FeAlCrO₄ (space group C2/c)
functional: r2SCAN+U and HSE06
highest LO frequency of the IR-active modes: 766 cm^-1

Pd(BF4)F (space group P4/n)
functional: r2SCAN and HSE06
highest LO frequency of the IR-active modes: 1140 cm^-1

FeSnF6 (space group P-1)
functional: r2SCAN+U and HSE06
highest LO frequency of the IR-active modes: 640 cm^-1

orthorhombic silver rhodanide
functional: r²SCAN
highest LO frequency of the IR-active modes: 2179 cm^-1

epsilon-zinc(II) hydroxide
functional: r²SCAN
highest LO frequency of the IR-active modes: 3444 cm^-1

K₃Gd(BH₄)₆ (space group P2₁/c)
functional: r2SCAN and HSE06
highest LO frequency of the IR-active modes: 2502 cm^-1

MgVF₆ (space group P-1)
functional: r2SCAN+U and HSE06
highest LO frequency of the IR-active modes: 751 cm^-1

LiGaSe2 (space group Pna21)
functional: r²SCAN
highest LO frequency of the IR-active modes: 368 cm^-1

pyroxene SrCoGe₂O₆
functional: r2SCAN+U and HSE06
highest LO frequency of the IR-active modes: 862 cm^-1

TlPd3O4 (space group Fm-3m)
functional: r²SCAN
highest LO frequency of the IR-active modes: 626 cm^-1

CaSn₂F₆ (space group P-1)
functional: r2SCAN and r2SCAN+rVV10
highest LO frequency of the IR-active modes: 523 cm^-1

EuCOB (Ca₄EuO(BO₃)₃) (space group Cm)
functional: r2SCAN and HSE06
highest LO frequency of the IR-active modes: 1359 cm^-1